{"compound": "Sr2HgSn", "space_group": "P4/mmm", "system": "P4/mmm order with 33% unlike pairs", "method": "r²SCAN", "D_calc [g cm⁻³]": 6.388, "mean NN distance [Å]": 3.456}
{"compound": "Mo2NbGe2Si4", "space_group": "Fmm2, No. 42", "method": "r²SCAN", "D_calc [g cm⁻³]": 6.983, "mean NN distance [Å]": 2.637, "lattice parameter along the a axis [Å]": 4.626, "b [Å]": 8.051, "length of lattice vector c [Å]": 13.85, "⟨d⟩ from the Mo site to its 10 NNs [Å]": 2.670}
{"compound": "YCuC", "space_group": "P42/mmc", "method": "r²SCAN", "D_calc [g cm⁻³]": 5.763, "mean NN distance [Å]": 2.089, "lattice parameter along the a axis [Å]": 3.745, "length of lattice vector c [Å]": 6.760, "⟨d⟩ from the Cu site to its 2 NNs [Å]": 1.872}
{"compound": "Co3GeTe4", "space_group": "I-42m, No. 121", "method": "r²SCAN", "D_calc [g cm⁻³]": 5.878, "mean NN distance [Å]": 2.579, "lattice parameter along the a axis [Å]": 5.996, "length of lattice vector c [Å]": 11.94, "⟨d⟩ from the Co site to its 4 NNs [Å]": 2.564}
{"compound": "MnNa2TeO6", "space_group": "R3, No. 146", "system": "antiferromagnetic order between adjacent (0001) planes", "method": "r²SCAN", "D_calc [g cm⁻³]": 4.532, "mean NN distance [Å]": 1.985}
{"compound": "TlCaF3", "space_group": "Pm-3m", "method": "HSE06", "remark": "doubtful: two programs disagree under PBEsol", "D_calc [g cm⁻³]": 5.528, "mean NN distance [Å]": 2.431, "lattice parameter along the a axis [Å]": 4.491, "⟨d⟩ from the Ca site to its 6 NNs [Å]": 2.245}
{"compound": "In2B3P4Sb", "space_group": "Cm, No. 8", "method": "r²SCAN", "D_calc [g cm⁻³]": 4.787, "mean NN distance [Å]": 2.113, "lattice parameter along the a axis [Å]": 11.76, "b [Å]": 3.635, "length of lattice vector c [Å]": 9.154, "β angle of the conventional unit cell [degrees]": 115.9}
{"compound": "C10H8P3O6V", "space_group": "C2, No. 5", "method": "r2SCAN+D3(BJ)", "D_calc [g cm⁻³]": 1.882, "mean NN distance [Å]": 1.246, "lattice parameter along the a axis [Å]": 10.24, "b [Å]": 11.47, "length of lattice vector c [Å]": 6.859, "β angle of the conventional unit cell [degrees]": 126.3}
{"compound": "Cu3Al4Co", "space_group": "P3m1, No. 156", "method": "GGA-PBEsol", "D_calc [g cm⁻³]": 5.674, "mean NN distance [Å]": 2.500, "lattice parameter along the a axis [Å]": 2.745, "length of lattice vector c [Å]": 16.04, "⟨d⟩ from the Al site to its 12 NNs [Å]": 2.669}
{"compound": "RuGe", "space_group": "P6/mmm, No. 191", "method": "r²SCAN", "D_calc [g cm⁻³]": 8.714, "mean NN distance [Å]": 2.546, "lattice parameter along the a axis [Å]": 5.382, "length of lattice vector c [Å]": 3.959, "⟨d⟩ from the Ru site to its 10 NNs [Å]": 2.621}
{"compound": "FeMn3Hf2", "space_group": "R-3m, No. 166", "method": "GGA-PBEsol", "D_calc [g cm⁻³]": 11.84, "mean NN distance [Å]": 2.555, "lattice parameter along the a axis [Å]": 4.817, "length of lattice vector c [Å]": 12.10, "⟨d⟩ from the Fe site to its 6 NNs [Å]": 2.449}
{"compound": "NbReTe4", "space_group": "Pmmn", "method": "rev-vdW-DF2", "D_calc [g cm⁻³]": 8.501, "mean NN distance [Å]": 2.727, "lattice parameter along the a axis [Å]": 3.565, "b [Å]": 14.08, "length of lattice vector c [Å]": 6.143, "⟨d⟩ from the Nb site to its 10 NNs [Å]": 3.078}
{"compound": "RhPdSc2", "space_group": "P4/mmm, No. 123", "method": "r²SCAN", "D_calc [g cm⁻³]": 7.191, "mean NN distance [Å]": 2.813, "lattice parameter along the a axis [Å]": 3.238, "length of lattice vector c [Å]": 26.36, "⟨d⟩ from the Rh site to its 14 NNs [Å]": 2.988}
{"compound": "Cd2SnGeP4", "space_group": "Ama2", "method": "r²SCAN", "D_calc [g cm⁻³]": 4.606, "mean NN distance [Å]": 2.417, "lattice parameter along the a axis [Å]": 8.237, "b [Å]": 8.231, "length of lattice vector c [Å]": 11.49, "⟨d⟩ from the P site to its 4 NNs [Å]": 2.511}
{"compound": "Nb2SiSe2", "space_group": "R-3m", "method": "r2SCAN+D3(BJ)", "D_calc [g cm⁻³]": 6.171, "mean NN distance [Å]": 2.559, "lattice parameter along the a axis [Å]": 3.581, "length of lattice vector c [Å]": 27.02, "⟨d⟩ from the Si site to its 6 NNs [Å]": 2.503}
{"compound": "carbon disulfide", "space_group": "C2/c, No. 15", "method": "r2SCAN+D3(BJ)", "D_calc [g cm⁻³]": 1.592, "mean NN distance [Å]": 1.552, "lattice parameter along the a axis [Å]": 8.006, "b [Å]": 7.970, "length of lattice vector c [Å]": 5.824, "β angle of the conventional unit cell [degrees]": 121.3, "expt.": "CS2 (phase not stated): density 1.5539 g/cm³ (157.5 K)"}